{"compound": "CsTlTe", "space_group": "P3m1", "method": "r²SCAN with spin-orbit coupling", "single-axis share of the spin texture at the conduction band minimum in r²SCAN [%]": 50, "spin splitting at the bottom of the conduction band with the r2SCAN meta-GGA [meV]": 428, "VBM spin splitting (r2SCAN) [meV]": 252, "Rashba parameter at the conduction band minimum (r2SCAN) [eV Å]": 2.14, "valence-band-edge valley splitting calculated with r²SCAN [meV]": 252}
{"compound": "PbBi₂O₅", "space_group": "C2/c", "method": "DFT-PBE", "computed min. direct gap [eV]": 1.42}
{"compound": "PdP4", "space_group": "P21/c", "method": "DFT-r2SCAN", "formation energy [eV per atom]": -0.25}
{"compound": "CaScNi₂As₂", "space_group": "P6₃/mmc", "method": "r²SCAN, for the best-conducting or the mean polarisation", "lowest plasmon resonance energy (max-conductivity or avg. polarization) [eV]": 15.57}
{"compound": "tetragonal TiSnO₃", "space_group": "P4mm", "method": "r²SCAN+rVV10", "cell volume per atom [Å^3/atom]": 12.9}
{"compound": "2H-molybdenum sulfide selenide", "method": "rev-vdW-DF2", "net magnetization [Bohr magnetons per atom]": 0.00}
{"compound": "Zr5AlPb3", "space_group": "P63/mcm", "method": "PBEsol, at 300 K with vibrations", "vibrationally corrected PBEsol equilibrium volume at 300 K [Å^3/atom]": 21.84}
{"compound": "CaPdBN", "space_group": "P4/nmm", "method": "DFT-PBEsol", "phonon-limited TCR at 300 K [% per K]": 0.45}
{"compound": "Na₂Tl", "space_group": "Cmcm", "method": "phonons alone in PBEsol, at 300 K", "electron mean free path at 300 K [nm]": 5.8}
{"compound": "CaTh(PO4)2", "space_group": "Pc", "method": "DFT-r2SCAN", "modulus of elasticity in shear [GPa]": 57, "Young's modulus (Y) [GPa]": 145}
{"compound": "MgAl₂", "space_group": "I4/mmm", "method": "DFT-PBEsol", "cell volume per atom [Å^3/atom]": 18.0}
{"compound": "Th₂AsS", "space_group": "P6₃/mmc", "method": "DFT-r2SCAN", "cell volume per atom [Å^3/atom]": 25.6}
{"compound": "Li₂AgSb", "space_group": "F-43m", "method": "DD-r²SCANH with spin-orbit coupling", "DD-r²SCANH Eg(min. direct) − Eg(fundamental) [eV]": 0.00}
{"compound": "Nb₃TcCo₂", "space_group": "Fmm2", "method": "anisotropic Eliashberg theory in PBEsol", "critical temperature within the anisotropic Migdal–Eliashberg formalism [K]": 5.8}
{"compound": "Ge2ICl7", "space_group": "R3", "method": "rev-vdW-DF2", "cell volume per atom [Å^3/atom]": 33.0}
{"compound": "SrCd₂Si₂", "space_group": "I4/mmm", "method": "DFT-r2SCAN", "crystal density [g cm⁻³]": 5.43, "decomposition energy (negative if stable) [meV per atom]": 32, "E_coh [eV per atom]": 2.91, "D(EF) [per eV per atom]": 0.17}
{"compound": "Cs₃Mg₂F₇", "space_group": "I4/mmm", "method": "DFT-r2SCAN", "maximum phonon frequency ω_max at the Gamma point (no NAC) [1/cm]": 485, "position of the strongest Raman peak [1/cm]": 79, "Raman efficiency of the most intense line above 50 cm⁻¹ [10⁻⁹ per cm and steradian]": 5.1, "Raman efficiency summed over all non-longitudinal modes above 50 cm⁻¹ [10⁻⁹ per cm and steradian]": 6.6, "fraction of the total integrated Raman intensity in the strongest peak [%]": 77}
{"compound": "AgAsSe", "space_group": "R-3m", "method": "r²SCAN+rVV10", "formation energy [eV per atom]": -0.01}
{"compound": "beta-cesium tin iodide", "method": "DFT-r2SCAN", "electron effective mass m* [m_e]": 0.15}
{"compound": "ZnHCl", "space_group": "P2₁2₁2₁", "method": "r²SCAN+rVV10", "cell volume per atom [Å^3/atom]": 17.6}
{"compound": "LuNbCo₂Ge₄", "space_group": "Immm", "method": "DFT-r2SCAN", "spin polarization P of the electric current (P < 0 for minority spin) [%]": 0.0, "minimum plasma energy ħω_p over all directions [eV]": 2.15, "ħω_p (largest principal component) [eV]": 2.87, "resistivity × mean free path (ρλ) [10⁻¹⁶ Ω m²]": 23.9, "ρ0λ along the optimal transport axis [10⁻¹⁶ Ω m²]": 19.8, "ρ × λ (worst-case axis) [10⁻¹⁶ Ω m²]": 34.6}
{"compound": "titanium orthosilicate", "space_group": "I-4", "method": "DFT-r2SCAN", "remark": "without LO-TO splitting", "highest-frequency Γ mode without LO–TO splitting [1/cm]": 1081}
{"compound": "NaSnAs", "space_group": "P63mc", "method": "r²SCAN, of the electrons alone, at long wavelengths", "refractive index anisotropy (Δn)": 0.613, "refractive index": 3.191}
{"compound": "LaGaSe₂", "space_group": "R-3m", "method": "DFT-r2SCAN", "net magnetization [Bohr magnetons per atom]": 0.00}
{"compound": "NiTa₂S₅", "space_group": "Cmcm", "method": "r²SCAN+rVV10, from the Fermi surface", "average unscreened plasma frequency [eV]": 0.61}
{"compound": "ordered Ba₀.₅Sr₀.₅Hf₀.₅Zr₀.₅O₃", "space_group": "F-43m", "method": "a calculation of effective masses (r²SCAN on HSE06's structure, without spin-orbit coupling)", "avg. mh* [m_e]": 2.03, "m*_DOS,e [m_e]": 1.44, "electron effective mass in the lightest direction [m_e]": 0.54, "m*e along the heaviest axis [m_e]": 0.54, "splitting between the lowest and next conduction bands at the conduction band minimum [eV]": 0.00, "m*_DOS,h [m_e]": 6.30}
{"compound": "LiMoS₂", "space_group": "P-1", "method": "DFT-r2SCAN", "net magnetization [Bohr magnetons per atom]": 0.00}
{"compound": "Sr₃GeN", "space_group": "Pm-3m", "method": "r²SCAN, from the optical spectrum", "Drude plasma energy ħω_p [eV]": 2.33}
{"compound": "Y3O4Br", "space_group": "R-3m", "method": "DFT-r2SCAN", "net magnetization [Bohr magnetons per atom]": 0.00}
{"compound": "Fe₃AgN", "space_group": "Pm-3m", "method": "DFT-r2SCAN", "crystal density [g cm⁻³]": 8.23, "E_coh [eV per atom]": 4.29, "D(EF) [per eV per atom]": 0.505}
{"compound": "S₃O₈", "space_group": "P1", "method": "DFT-HSE06", "computed band gap [eV]": 4.76}
{"compound": "LuZr₃S₆", "space_group": "C2/m", "method": "DFT-r2SCAN", "net magnetization [Bohr magnetons per atom]": 0.00}